formula, symmetry, method, result, experimental value
Sr2Zn(OH)6, P21/c, HSE06, calculated band gap 5.54 eV, -
rock-salt NbC, #225, r2SCAN, density 7.74 g/cm³; energy above competing phases 5 meV/atom; cohesive energy 7.66 eV/atom; states at Fermi level 0.35 per eV per atom, "density = 7.85 g/cm³ (face-centred cubic, theoretical density), cohesive energy = 8.17 eV per atom (cubic, atomization energy from thermochemical data at 298 K)"